r²SCAN predicts that the CuPtTa(100) surface in Pnma has a vacuum work function of 4.49 eV. r2SCAN+rVV10 predicts that NbSn2SiS6 in P1 has an average volume per atom of 23.6 Å³ per atom. r²SCAN predicts that CrMn2Co3B3 in Pmma has a shear modulus G of 159 GPa and a modulus of elasticity of 387 GPa. G0W0 from HSE06 with spin-orbit coupling gives Zn4Ge5As6Te in F-43m (start: HSE06) a G0W0 class margin of 0.28 eV, an E_inv (G0W0, negative for inverted bands) of -0.28 eV and a persistent inversion energy in the single-shot GW approximation of -0.28 eV.